DFT results

1. amorphous oxide with a metal composition of In:Ga:Zn = 10:1:1, O atom (bonded to 4 In at 2.10 to 2.44 Å), undefected host, quenched structure no. 7: HSE06 on r2SCAN geometries (remark: such values missed their lab check; a learned potential made the glass) ¹⁷O quadrupolar coupling constant C_Q -1.94 MHz
2. V_O near the interfaces of SiO2 on polar-terminated Al0.25Ga0.75N, d = 1.0 Å into a-SiO2 from the metal-polar (0001) Al0.25Ga0.75N interface (#1), site coordinated by 1 Al and 1 Si: DFT-HSE06 (remark: one site in one model; a metastable level; this method missed its lab check) Fermi level position above the Al0.25Ga0.75N VBM where the stable charge state changes between +1 and 0 1.85 eV, depth of the (+1/0) level below the Al0.25Ga0.75N conduction band minimum 1.87 eV, ε(+1/0) − E_VBM, a-SiO2 2.85 eV, E_CBM(a-SiO2) − ε(+1/0) 4.62 eV
3. monoclinic HfO2 [P21/c], Y on Hf's site next to a vacancy of O, on the O site with 3 Hf neighbours at a mean 2.08 Å, net spin 0 μB at charge -1 and 1 μB at charge -2: DD-r2SCAN (remark: the pair isn't bound at some charges) ε(2-/-) − Ev 6.08 eV, Ec − ε(2-/-) 0.50 eV
4. HfO2 in the tetragonal P42/nmc structure with La replacing 6.25% of the cations and H replacing 3.12% of the anions, zero pressure, one Hf30La2O62H2 SQS: r2SCAN+rVV10 (remark: the tetragonal cell is distorted, and is tetragonal only on average) H effective coordination number 2.4, mean interatomic distance from H to its bonded neighbors 2.074 angstrom
5. 4H-carborundum, Mg_Si–F_i center, 4H polytype, charge 0, spin 1/2, on the quasi-cubic site of Si, about Cs symmetry, nucleus: C with 4 Si at 1.86 to 1.89 Å, 2.92 Å from the atom with the most spin, mean of 2 alike: PBEsol on HSE06 geometries ¹³C Fermi contact term a 4.03 MHz, b(¹³C) (where A∥ = a + 2b) 2.26 MHz, ∫(ρ↑ − ρ↓) dV over the atom's Voronoi cell 0.018 electrons
6. α-cristobalite SiO2(101) with 4.9 single silanols per nm², reaction Mg-O-H* + Zr(NMe2)4 → Mg-O-Zr(NMe2)3* + HNMe2 (next cycle's ligand exchange; following O-H* + MgCp2 → O-Mg(C5H5)* + CpH and then O-Mg(C5H5)* + H2O → O-Mg(OH)* + CpH; the grafted Mg is bonded to two O and one OH of the surface), 1.63 nm² cell: HSE06-D3(BJ)//r2SCAN+rVV10 (remark: not checked against measurements; includes a rearrangement of the surface; the starting surface has a lower form) E(pre-reaction complex) − E(surface) − E(gas-phase reactant) -2.00 eV
7. CH3CH(CH3)NH2 adsorbed on the Co/Si-terminated CoSi2(110) surface: rev-vdW-DF2 (remark: this method missed its lab check) binding energy to the surface (negative if bound) -1.28 eV, formation energy referenced to gas-phase CH4, NH3 and H2 0.80 eV
8. HCHO* → CH2* + O* on Ru(0001) precovered with 0.6 cymene nm⁻², 1.59 nm² cell, cymene: p-cymene: harmonic transition-state theory on r2SCAN+rVV10//rev-vdW-DF2 (remark: the same calculation in rev-vdW-DF2 missed its lab check on clean surfaces' barriers; any barrier to entering the layer is left out) log10 of the reactive sticking coefficient at 300 °C, neglecting site blocking by the layer 0.0
9. Pca2_1 Hf0.5Zr0.5O2 (001) slab in vacuum (6 cation layers), polar axis ∥ c, Hf–Zr alternating planes, 1×2 cell, 2(OH⁻ on +P face + H⁺ on −P face), 2 Lu on Hf and 1 V_O per 53 Å² cell, dopants at the +P surface, in its outermost cation layer: r2SCAN+rVV10 (remark: not checked against measurements; includes a lasting rearrangement of the host; sensitive to the arrangement of H) dopant-induced shift in the vacuum-level step ΔE_vac (P+ surface minus P− surface) 0.50 eV
10. tantalum atom replacing sulfur in a free-standing 2H-WS2 monolayer: rev-vdW-DF2 (remark: not checked against measurements) formation energy of the uncharged defect relative to body-centred cubic tantalum and alpha-sulfur 5.33 eV
11. amorphous oxide with a metal composition of In:Ga:Zn = 3:2:1, Ga atom (neighbours O at 1.83, 1.84, 2.06 and 2.30 Å; H at 1.59 Å; nearest metal Zn at 3.00 Å; 1.59 Å from the defect) at an O vacancy holding one H (charge -1; as H on metal; the missing O was bonded to 2 In and 2 Ga; nearest metals Ga at 1.6 Å, In at 2.1 Å, Ga at 2.2 Å, In at 2.8 Å and Zn at 3.4 Å): r2SCAN ΔSCF (remark: not checked against measurements; a learned potential made the glass; it may ionize in a larger cell; metals trap two of the electrons, and in HSE06 such forms are almost never as stable as charge +1; without the cell's charged background, about 0.2 eV higher per unit of positive charge) Ga 2p core-level shift (CLS) from the mean Ga binding energy in the pristine film -0.46 eV
12. gas-phase reaction MoO2(acac)2 + SiH3NHSiH3 → MoO(N(SiH3)2)(acac)2(OH), second reactant: a molecular model of an imide bridge; surface modeled: silicon nitride; acac: acetylacetonate: ωB97M-V//ωB97X-D3(BJ) Eckart tunneling correction factor for the highest transition state at 100 °C 5.3, Eckart tunneling correction factor for the highest transition state at 200 °C 2.5, Eckart tunneling correction factor for the highest transition state at 300 °C 1.8, Eckart tunneling correction factor for the highest transition state at 400 °C 1.5
13. uncovered hexagonal La2O3(0001), band of the antisymmetric Si-C stretch of CH3 bonded to Si (mixed with the rock of CH3 bonded to Si; 2 modes per cell) at the reacting site after the step SiMe3(NMe2) → SiMe3* + NMe2*, 1.2 nm² per periodic cell: r2SCAN+rVV10 (remark: such values missed their lab check in r2SCAN+rVV10; the product may have lower forms) harmonic freq. (intensity-weighted avg.) 678 1/cm, harmonic freq. (deuterated, H → D) 550 1/cm
14. bare WC(0001), ending in W, ordered monolayer of the carboxylic acid C19H38O2 (R-COOH → RCOO* + ½ H2, R = octadecyl), packing density 4.55 molecules/nm², 1 per supercell: BEEF-vdW on rev-vdW-DF2 geometries (remark: not checked against measurements) work function Φ of the uncoated substrate 5.09 eV
15. gas-phase ligand exchange Mo((CH3)3CN)2Cl2 + SiH3N(CH3)2 → Mo((CH3)3CN)2(N(CH3)2)Cl + SiH3Cl: transition-state theory with Eckart tunneling on ωB97M-V//ωB97X-D3(BJ) (remark: not checked against measurements) common logarithm of the high-pressure limiting rate coefficient in cm³ molecule⁻¹ s⁻¹ at 100 °C -18.3, common logarithm of the high-pressure limiting rate coefficient in cm³ molecule⁻¹ s⁻¹ at 200 °C -17.9, common logarithm of the high-pressure limiting rate coefficient in cm³ molecule⁻¹ s⁻¹ at 300 °C -17.6, common logarithm of the high-pressure limiting rate coefficient in cm³ molecule⁻¹ s⁻¹ at 400 °C -17.3
16. single interstitial Ti atom in a-Ru50Ti50, seeded in the largest open-volume sites and relaxed, site-averaged: DFT-r2SCAN (remark: this method missed its lab check; a learned potential made the glass; single hops understate the barrier to diffusion) smallest single-jump activation barrier 1.46 eV